Computed values

[DLPNO-CCSD(T)/CBS//B3LYP-D4 plus ωB97M-V/SMD solvation] the aqueous cleavage of the Si-N bond of Si(NH2)(OH)2-NH2 (a cluster model of silicon nitride) by HF with H3O⁺, 3 further explicit waters, etchant at 1 mol/L, its parts already together, associative path (remark: this method missed its lab check): Gibbs energy of the third intermediate relative to the separated reactants (adduct, 25 °C) = -106.4 kJ/mol, Gibbs energy of the fourth transition state relative to the separated reactants (Si-O breaks, 25 °C) = -98.8 kJ/mol, Gibbs energy of the fourth intermediate relative to the separated reactants (adduct, 25 °C) = -124.3 kJ/mol, Gibbs energy of the fifth transition state relative to the separated reactants (Si-N breaks and H transfer, 25 °C) = -75.1 kJ/mol, Gibbs energy of the product complex relative to the separated reactants (25 °C) = -161.1 kJ/mol